formula, symmetry, system, functional, remark, result
quartz (SiO2), "P3221, No. 154", "(0001) facet, 5.5 Å film", DFT-PBEsol, -, ⟨d_NN⟩ 1.586 Å; geometric slab thickness excluding atomic radii 4.515 Å; minimum interatomic distance 1.530 Å
CdTe, -, "(110)-oriented film, about 9 Å thick, with Se for the outermost Te", DFT-PBEsol, -, ⟨d_NN⟩ 2.656 Å; vertical distance between the top and bottom atoms 6.833 Å; shortest interatomic distance between a substituted site and the remainder of the film 2.609 Å
MnFe2, P-3m1, "(0001) surface, 7.1 Å film", DFT-PBEsol, doubtful, ⟨d_NN⟩ 2.268 Å; geometric slab thickness excluding atomic radii 5.982 Å; minimum interatomic distance 2.141 Å
Nb2AsP, Imm2, "(010) surface, 3.4 Å film", DFT-PBEsol, -, ⟨d_NN⟩ 2.430 Å; geometric slab thickness excluding atomic radii 4.785 Å; minimum interatomic distance 2.393 Å
rutile TiO2, P42/mnm, "(001) surface, 4.4 Å film", DFT-PBEsol, -, ⟨d_NN⟩ 1.861 Å; geometric slab thickness excluding atomic radii 2.852 Å; minimum interatomic distance 1.843 Å
β-BiF3, -, "(100) facet, 9.8 Å film", DFT-PBE, -, ⟨d_NN⟩ 2.185 Å; geometric slab thickness excluding atomic radii 9.048 Å; minimum interatomic distance 2.086 Å
monoclinic ordered InP0.5As0.25Sb0.25, "Cm, No. 8", "(010) facet, 6.6 Å film", DFT-PBE, -, ⟨d_NN⟩ 2.620 Å; geometric slab thickness excluding atomic radii 5.236 Å; minimum interatomic distance 2.536 Å
monoclinic WVS4, "C2/m, No. 12", "ultrathin sheet, 1 layer", PBE+D3(BJ), -, ⟨d_NN⟩ 2.366 Å; vertical distance between the top and bottom atoms 3.064 Å; lattice parameter along the a axis 3.157 Å; lattice constant b 5.480 Å